Crystal & Space group & System & Theory & Remark & Magnetic moment [μB per atom] \\
\hline
Tl2FeSe2 & Ibam & on the lattice of K2FeSe2 & DFT (PBEsol) & - & 0.80 \\
intermetallic CoCu$_6$ & Fmmm & - & r2SCAN meta-GGA & - & 0.26 \\
intermetallic Sc$_2$MnCo$_3$ & P$\bar{3}$m1 & fixed Sc$_2$MnRh$_3$ cell & mBEEF & - & 0.96 \\
Ce2O3 & P-3m1 & -4.5% biaxial strain in the (11-20) plane & rVV10+SOC & - & 0.39 \\
europium cobalt phosphide (EuCo$_4$P$_3$) & P4/mmm & biaxial ε$_∥$ = +2%, (001) plane & HSE06 hybrid DFT & - & 0.85 \\
intermetallic Cr$_3$Fe$_5$ & Cmmm & biaxial ε$_∥$ = -1%, (001) plane & r2SCAN meta-GGA & doubtful & 0.75 \\
intermetallic FeNi$_7$ & P$\bar{6}$m2 & - & HSE06 hybrid DFT & - & 1.06 \\
ZrVS$_3$Se & Pm & - & BEEF-vdW & - & 0.17 \\
intermetallic YCo$_2$In & P6$_3$/mmc & - & BEEF-vdW & - & 0.44 \\
intermetallic HfZnMn & I4mm & - & DFT (PBEsol) & - & 0.00 \\
cubic perovskite potassium nickel trifluoride & - & - & DFT (PBEsol) & - & 0.00 \\
strontium manganese nickel silicide (SrMnNiSi$_2$) & C2 & fixed SrMnNiGe$_2$ cell & DFT (PBEsol) & - & 0.25 \\
strontium vanadium oxide (Sr$_2$V$_2$O$_5$) & Pmmm & - & DFT-LDA & - & 0.00 \\
intermetallic Fe$_5$Co$_2$Ni & Cmm2 & uniaxial [100] strain of -1% & DFT (PBEsol) & - & 2.00 \\
TiMn2Se6 & P-3m1 & at 4 GPa & r2SCAN meta-GGA & - & 0.67 \\
hafnium zirconium vanadium telluride (HfZrVTe$_6$) & Cm & AFM, alternating (001) planes & r2SCAN+D3(BJ) & - & 0.00 \\